First-principles data

Co2 Ir1 Nb1 (P4/mmm, no. 123) was studied in r²SCAN, where its lattice constant a equals 3.730 Å and its lattice constant c equals 3.692 Å.
Within r²SCAN, Hf substituting for W in W2Fe3Si (P63/mmc) (8.33% Hf) is found to have a density of states within about 0.4 eV of the Fermi level of 0.508 states/eV per atom, a spin polarisation near the Fermi level of 21.90 %, a net spin moment of the cell of 44.51 μB and a largest spin moment on one atom of 2.542 μB.